Calculated properties

Calculations on Al on Ti's site in amorphous TiSi (mean over sites) with PBEsol on r²SCAN geometries (remark: not checked against measurements; a learned potential made the glass; sites were chosen for an easy hop of the host's atom) yield a binding energy of the solute–V_Ti pair at neighbouring sites (positive = bound) of -0.26 eV.

Calculations on an Bi atom occupying an Ti site in amorphous Ti₃₈B₂₅N₃₇ (mean value over the sites sampled) with DFT (r2SCAN) (remark: not checked against measurements; a learned potential made the glass; some hops differ from the host atom's; only 2 sites gave a value; sites were chosen for an easy hop of the host's atom) yield a binding energy of the solute–V_Ti pair at neighbouring sites (positive = bound) of 0.68 eV and a difference in vacancy-mediated diffusion activation energy from Ti self-diffusion, taken as barrier difference less vacancy binding energy of -1.35 eV.

Calculations on an La atom occupying an Ti site in amorphous Ti₄₇N₃₃O₂₀ (mean value over the sites sampled) with DFT (r2SCAN) (remark: not checked against measurements; a learned potential made the glass; only 1 site gave a value; sites were chosen for an easy hop of the host's atom) yield a binding energy of the solute–V_Ti pair at neighbouring sites (positive = bound) of 0.84 eV, a hopping barrier to a neighbouring vacant Ti site of 0.71 eV and a difference in vacancy-mediated diffusion activation energy from Ti self-diffusion, taken as barrier difference less vacancy binding energy of -1.28 eV.

Calculations on an Mo atom occupying an Ti site in amorphous Ti₃₅Al₁₅N₅₀ (mean value over the sites sampled) with DFT (r2SCAN) (remark: not checked against measurements; a learned potential made the glass; some hops differ from the host atom's; sites were chosen for an easy hop of the host's atom) yield a binding energy of the solute–V_Ti pair at neighbouring sites (positive = bound) of -0.06 eV.

Calculations on an Sb atom occupying an Ti site in amorphous Ti₃₈B₂₅N₃₇ (mean value over the sites sampled) with PBEsol on r²SCAN geometries (remark: not checked against measurements; a learned potential made the glass; some hops differ from the host atom's; sites were chosen for an easy hop of the host's atom) yield a binding energy of the solute–V_Ti pair at neighbouring sites (positive = bound) of 0.58 eV and a difference in vacancy-mediated diffusion activation energy from Ti self-diffusion, taken as barrier difference less vacancy binding energy of -1.08 eV.

Calculations on an Si atom occupying an Ti site in amorphous Ti₃₅Al₁₅N₅₀ (mean value over the sites sampled) with RPBE on r²SCAN geometries (remark: not checked against measurements; a learned potential made the glass; some hops don't start from their lowest state; only 2 sites gave a value; sites were chosen for an easy hop of the host's atom) yield a binding energy of the solute–V_Ti pair at neighbouring sites (positive = bound) of 0.11 eV and a difference in vacancy-mediated diffusion activation energy from Ti self-diffusion, taken as barrier difference less vacancy binding energy of 0.09 eV.

With PBEsol on r²SCAN geometries, we obtain for an Zn atom occupying an Ti site in amorphous Ti₄₂C₁₇N₄₁ (mean value over the sites sampled) (remark: not checked against measurements; a learned potential made the glass; some hops differ from the host atom's; sites were chosen for an easy hop of the host's atom) a binding energy of the solute–V_Ti pair at neighbouring sites (positive = bound) of 0.19 eV.

Calculations on an In atom occupying an Ti site in amorphous Ti₄₇N₃₃O₂₀ (mean value over the sites sampled) with DFT (r2SCAN) (remark: not checked against measurements; a learned potential made the glass; only 2 sites gave a value; sites were chosen for an easy hop of the host's atom) yield a binding energy of the solute–V_Ti pair at neighbouring sites (positive = bound) of 0.35 eV, a hopping barrier to a neighbouring vacant Ti site of 0.24 eV and a difference in vacancy-mediated diffusion activation energy from Ti self-diffusion, taken as barrier difference less vacancy binding energy of -1.04 eV.